Calculated properties

At the r2SCAN+rVV10 level, Ba8IrAg2 in C2/m shows a silver electric field gradient (Vzz) of 6.88 ×10²¹ V/m² and an EFG asymmetry (Ag) of 0.02.
At the r2SCAN+rVV10 level, monoclinic C3H10Br3HgN in P21/c, #14 shows a formation energy from the elements of -0.3 eV/atom.
At the DFT (r2SCAN) level, rhombohedral palladium gallium oxide (PdGaO2) in R-3m, #166 shows an ε2^inter(3 eV) of 2.3 and an ε2^inter(5 eV) of 2.6.
According to DFT (r2SCAN), Hf2TiZn3 in P4/mmm has a distance between the nearest titanium and zinc atoms of 2.71 angstrom and a distance between the nearest hafnium and zinc atoms of 2.83 angstrom.
At the DFT (r2SCAN) level, Y3Pt2Zn in P4/mmm shows a bulk modulus B of 96 GPa.
According to DFT (r2SCAN), hexagonal scandium cobalt aluminum germanide (Sc3CoAl3Ge2) in P-62m, #189 has a lightness in the CIE L*a*b* color space of 75, a colour parameter a* of 1, a yellowness (b*) of -3 and a chroma C* of 3.
At the DFT (r2SCAN) level, rhombohedral CaZn3 intermetallic in R-3m, #166 shows a hyperbolic window width of 0.00 eV and an average interband dielectric loss factor ε″ over the 800–2500 nm band of 49.
At the hybrid DFT (HSE06) level, Tl2MnIn2Cl6 in C2/m shows a theoretical smallest direct band-gap energy Eg,dir of 2.54 eV and a theoretical E_gap with SO coupling of 2.47 eV.